Computed values

SrAg₂Si₂ in I4/mmm; PBEsol+D3; near-Fermi-level density of states (DOS, window half-width ≈ 0.2 eV): 0.298 states/eV per atom